Formula & Case & Theory & Zero-point energy correction [kJ mol⁻¹] \\
\hline
aqueous [Ba(C2O4)(H2O)8] & tricapped trigonal prismatic, singlet, ligand bound by 1 carboxyl O; ligand, in any protonation state: oxalate & B3LYP-D4/C-PCM with no outer waters & 559.5 \\